First-principles data

HSE06 predicts that CuAu-ordered GaAs$_{0.5}$P$_{0.5}$ (remark: doubtful: it includes the strain energy of another functional's geometry) has a ΔH$_{mix}$ relative to GaAs (F$\bar{4}$3m) and GaP (F$\bar{4}$3m) of 8.463 meV/atom.